tetragonal (P42/nmc) HfO2:Mg with Mg at a cation-site fraction of 3.12% and compensating V_O at an O-site fraction of 1.56%, film constrained in plane to the (111) net of the polar phase, biaxially strained by -2%, own lowest-energy orientation, alloy modeled by one Hf31MgO63 SQS | r2SCAN+rVV10 (remark: the tetragonal cell is distorted, and is tetragonal only on average) | calculated density 10.388 g/cc | effective frequency of the polar lattice vibrations 208 cm^-1
wurtzite AlN co-doped with Sr (25% of cation sites) and Zr (25% of cation sites), zero stress, one Al24Sr12Zr12N48 special quasirandom structure (SQS) | r2SCAN+rVV10 | calculated density 4.386 g/cc | effective polar phonon frequency for E ⊥ c 455 cm^-1 | effective polar phonon frequency for E ∥ c 391 cm^-1
wurtzite-structure GaN with 41.7% of its cation sites occupied by Sc, (0001) growth plane, -3% biaxial strain, disorder represented by a single quasi-random Ga28Sc20N48 supercell | r2SCAN+rVV10 | calculated density 5.025 g/cc | effective polar phonon frequency for E ⊥ c 561 cm^-1 | effective polar phonon frequency for E ∥ c 512 cm^-1
Co-doped monoclinic Hf0.5Zr0.5O2 (P21/c) with Co on 9.38% of cation sites and charge-compensating vacancies on 4.69% of O sites, zero stress, one Zr15Hf14Co3O61 special quasirandom structure (SQS) | r2SCAN+rVV10 | calculated density 7.574 g/cc | effective frequency of the polar lattice vibrations 345 cm^-1
HfO2:Sn (6.25 cat%) in the monoclinic P21/c phase, film constrained in plane to the (111) net of the polar phase, biaxially strained by +2%, own lowest-energy orientation, alloy modeled by one Hf30Sn2O64 SQS | r2SCAN+rVV10 | calculated density 10.350 g/cc | effective frequency of the polar lattice vibrations 340 cm^-1
WSi2 (space group I4/mmm), randomly placed Si vacancies, 3.2 per 100 lattice sites, or 5% of the Si sites | PBEsol | theoretical density 9.91 g/cc | volumetric strain with respect to the ideal crystal with an equal number of sites (error bar of at least 0.5 percentage points) -0.7 %
wurtzite Al0.75Sc0.25N co-doped with Ca (2.08% of cation sites) and Zr (2.08% of cation sites), zero stress, one Al34Sc12ZrCaN48 special quasirandom structure (SQS) | r2SCAN+rVV10 | calculated density 3.418 g/cc | effective polar phonon frequency for E ⊥ c 613 cm^-1 | effective polar phonon frequency for E ∥ c 503 cm^-1
polar orthorhombic (Pca21) ZrO2 with Si on 6.25% of the cation sites, (111) growth plane, -2% biaxial strain, disorder represented by a single quasi-random Zr30Si2O64 supercell | r2SCAN+rVV10 (remark: the polar phase is strongly distorted) | calculated density 5.962 g/cc | effective frequency of the polar lattice vibrations 267 cm^-1
polar orthorhombic (Pca21) ZrO2 with Ti on 6.25% of the cation sites, (001) growth plane, -2% biaxial strain, disorder represented by a single quasi-random Zr30Ti2O64 supercell | r2SCAN+rVV10 | calculated density 6.121 g/cc | effective frequency of the polar lattice vibrations 316 cm^-1
polar orthorhombic (Pca21) Hf0.5Zr0.5O2 with N on 9.38% of the anion sites and compensating vacancies on 4.69% of the O sites, stress-free, one quasi-random Hf16Zr16O55N6 cell | r2SCAN+rVV10 (remark: a more distorted form of the stress-free polar phase is lower) | calculated density 8.146 g/cc | effective frequency of the polar lattice vibrations 301 cm^-1
P21/c ZrO2 containing clusters of neighboring substitutional Si atoms at an overall cation fraction of 12.5%, Zr28Si4O64 cell at its equilibrium lattice parameters | r2SCAN+rVV10 (remark: the monoclinic phase is strongly distorted) | calculated density 5.541 g/cc | effective frequency of the polar lattice vibrations 345 cm^-1
hexagonal TaN (space group P-6m2), random substitution of tantalum by silicon, c = 5.9/100 per lattice site, or 12% relative to Ta sites only | PBEsol | theoretical density 13.9 g/cc | volumetric strain with respect to the ideal crystal with an equal number of sites (error bar of at least 0.5 percentage points) -0.3 %
La-doped polar orthorhombic ZrO2 (Pca2₁) with La on 6.25% of cation sites and charge-compensating vacancies on 1.56% of O sites, (001) growth plane, -3% biaxial strain, disorder represented by a single quasi-random Zr30La2O63 supercell | r2SCAN+rVV10 | calculated density 6.277 g/cc | effective frequency of the polar lattice vibrations 310 cm^-1
wurtzite AlN co-doped with Zn (8.33% of cation sites) and Zr (8.33% of cation sites), (0001) growth plane, -2% biaxial strain, disorder represented by a single quasi-random Al40Zn4Zr4N48 supercell | r2SCAN+rVV10 | calculated density 3.887 g/cc | effective polar phonon frequency for E ⊥ c 652 cm^-1 | effective polar phonon frequency for E ∥ c 556 cm^-1
Y/Nb co-doped tetragonal HfO2 (P42/nmc) with 6.25% Y and 6.25% Nb on the cation sites, film constrained in plane to the (001) net of the polar phase, biaxially strained by 0%, own lowest-energy orientation, alloy modeled by one Hf28Y2Nb2O64 SQS | r2SCAN+rVV10 (remark: the tetragonal cell is distorted, and is tetragonal only on average) | calculated density 9.923 g/cc | effective frequency of the polar lattice vibrations 195 cm^-1
tetragonal (P42/nmc) Hf0.5Zr0.5O2:Sr with Sr at a cation-site fraction of 3.12% and compensating V_O at an O-site fraction of 1.56%, film constrained in plane to the (111) net of the polar phase, biaxially strained by +1%, own lowest-energy orientation, alloy modeled by one Zr16Hf15SrO63 SQS | r2SCAN+rVV10 (remark: the tetragonal cell is distorted, and is tetragonal only on average) | calculated density 8.052 g/cc | effective frequency of the polar lattice vibrations 203 cm^-1